Simulation summary

bare wurtzite ZnO(10-10), Si atom (in C3H9Si; bonded to 3 C, and to O of the surface) of the adsorbed product of the step SiMe3(NMe2) → SiMe3* + NMe2*, coverage 0.75 per nm² | r2SCAN on r2SCAN+rVV10 geometries (remark: the product may have lower forms) | initial-state Bader charge of Si (no core hole): 2.87 e | Bader atomic charge q(Si) in the core-hole final state, hole charge counted: 2.10 e | Bader electron gain ΔN of the adsorbate in response to core ionization (overestimates the transferred charge): 0.28
O(2×1)/Mo(110) with threefold-hollow adsorption at θ_O = 0.5, Si atom (in Cl4Si2; bonded to 2 Cl and Si, and to O of the surface; one of 2 alike) of reacted Si2Cl6 (split into Cl4Si2 (on O) and 2 × Cl (on Mo)), θ = 0.89 nm⁻² | r2SCAN on r2SCAN+rVV10 geometries (remark: other products may be lower) | initial-state Bader charge of Si (no core hole): 2.28 e | Bader atomic charge q(Si) in the core-hole final state, hole charge counted: 1.55 e | Bader electron gain ΔN of the adsorbate in response to core ionization (overestimates the transferred charge): 0.69
zircon-type hafnium silicate, aluminum dopant on a silicon site, charge -1, atom: Si with 4 O at 1.62 to 1.63 Å, 3.6 Å from the defect | DFT (r2SCAN) | ground-state partial charge on silicon from Bader analysis: 3.19 e | shift in the QTAIM atomic charge of Si from its value in the defect-free crystal: 0.00 e
bare Si(111), with adatoms and rest atoms (2×2), surface Si atom (bonded to 3 Si, and to Cl of the adsorbate; 1.2 Å below the adsorbate-free surface's top heavy atom) beside reacted HfCl4 (split into Cl3Hf (on Si) and Cl (on Si)), θ = 0.65 nm⁻² | r2SCAN on r2SCAN+rVV10 geometries (remark: the real surface's full reconstruction is left out; other products may be lower) | initial-state Bader charge of Si (no core hole): 0.56 e | Bader atomic charge q(Si) in the core-hole final state, hole charge counted: -0.64 e